crystal & symmetry & functional & remark & energy of mixing from Ge2Bi2S2Te3 and Ge2Sb2S2Te3 in the R3m structure [meV/atom] \\
\hline
monoclinic Ge$_4$Bi$_3$SbS$_4$Te$_6$ & #8 & r2SCAN+rVV10 & doubtful: it includes the strain energy of another functional's geometry & -2.715 \\